Computed values

| Formula | Space group | Functional | Result |
|---|---|---|---|
| Na2Fe3O6 | P-1 | r2SCAN+U+rVV10 | calculated smallest valence-to-conduction band separation at the same k-point 0.96 eV |
| Rh3YO6 | C2/m | HSE06 hybrid DFT | calculated smallest valence-to-conduction band separation at the same k-point 3.43 eV; calculated Eg^SOC 3.35 eV |
| AlScBeO4 | Pnma | HSE06 hybrid DFT | calculated smallest valence-to-conduction band separation at the same k-point 6.71 eV |
| CuAlPI | R3m | HSE06+D3 | calculated smallest valence-to-conduction band separation at the same k-point 3.17 eV; calculated Eg^SOC 2.36 eV; crystal density 4.54 g cm⁻³; energy relative to competing phases 120 meV per atom |